{"compound": "hydroxylated (101) face of α-cristobalite SiO2 with 4.9 OH nm⁻² present as single silanols", "system": "band of the bend of CH bonded to two C and Hf (mixed with the C-C stretch of CH bonded to two C and Hf; the 4th highest in wavenumber of 6 such; 2 modes per cell) at the reacting site after the step O-Hf(C5H5)(NMe2)2* → O-HfH(C5H5)(NMe2)* + MeN=CH2 (earlier: HfCp(NMe2)3 binds at O-H and loses NMe2 as HNMe2), 1.6 nm² surface cell", "method": "DFT (PBEsol)", "remark": "not checked against measurements; the product may have lower forms; rough, from few k-points", "per-cell infrared absorption intensity summed over x and y in the surface plane [km/mol]": 21}
{"compound": "Si(100)-(2×1):H,NH2 (one of each per dimer, NH2 at the same end of every dimer in a row)", "system": "band of the wag of NH2 bonded to Si (mixed with the Si-N stretch of NH2 bonded to Si; the lower in wavenumber of 2 such; one mode per cell) at the reacting site after the step N-H* + MoO2Cl2 → N-MoO2Cl* + HCl, 1.2 nm² surface cell", "method": "rev-vdW-DF2", "remark": "not checked against measurements; the product may have lower forms", "infrared intensity I⊥ (per cell, field perpendicular to the surface plane) [km/mol]": 47}